First-principles data

Q: What does r2SCAN give for P in an interstitial position in BN (F-43m) (remark: the guest may have taken a host atom's site)?
A: The nearest-neighbour P–N distance, charge state +3 is 1.66 angstrom and the nearest-neighbour P–N distance, charge state +1 is 1.67 angstrom.

Task: estimate the PW6B95-D3(BJ)//ωB97X-D3(BJ) result for the product complex of the gas-phase reaction MoCl5 + Si(OH)(NH2)3 → Mo(OSi(NH2)3)Cl4 + HCl (doublet; second reactant: a molecular model of a silanol on nitride; surface modeled: silicon nitride) (remark: not checked against measurements).
Answer: enthalpy change from the free reactants at 298 K -110.6 kJ mol⁻¹

Task: estimate the rev-vdW-DF2//r²SCAN+rVV10 result for WCl6 adsorbed on bare anatase TiO2(101) (coverage 0.86 per nm², intact) (remark: not checked against measurements; at best metastable, as a reacted form is lower in r2SCAN+rVV10).
Answer: adsorption energy, defined as E(adsorbate/surface) − E(surface) − E(free adsorbate) -0.62 eV

Task: estimate the RPBE//rev-vdW-DF2 result for the reaction CH3CH2CH2CH* → CH3CH2CH2C* + H* on Al/Sc-terminated Al3Sc(111).
Answer: activation energy (Ea) relative to the adsorbed reactant state 1.29 eV

Task: estimate the LAK on r²SCAN geometries result for an O atom (bonded to 2 In and 1 Ga; 3.99 Å from the defect) at an O vacancy (charge 0; the missing O was bonded to 1 Ga and 3 Zn; nearest metals Ga at 1.5 Å, Zn at 1.5 Å, Zn at 2.6 Å, Zn at 2.7 Å and Ga at 3.6 Å) in am-InGaZnO4 (remark: such values missed their lab check; a learned potential made the glass).
Answer: C_Q(¹⁷O) 5.07 MHz

Task: estimate the PBEsol on HSE06 geometries result for Fe in an interstitial position in zincblende Si0.5Ge0.5 (F-43m) (an ordered alloy, charge +1, spin 3/2, about C3v symmetry, nucleus: Si with 4 Ge at 2.40 Å, 4.62 Å from the atom with the most spin, mean of 3 alike) (remark: the isotropic part lacks core polarization).
Answer: isotropic ²⁹Si hyperfine parameter A_iso -1.98 MHz and b(²⁹Si) (A∥ = a + 2b) -0.36 MHz

Q: What does ωB97M(2)//PBE0-D3(BJ) give for the gas-phase reaction ZnH(NHtBu) → Zn + tBuNH2 (remark: not checked against measurements)?
A: The single-step enthalpy barrier at 298 K is 272.6 kJ mol⁻¹.

Q: What does CCSD(T)//ωB97X-D3(BJ) give for the H⁻ + HfCl3⁺ ion-pair channel of gas-phase HfHCl3 under electron impact (remark: not checked against measurements)?
A: The thermochemical reaction threshold ΔE(0 K) is 10.33 eV.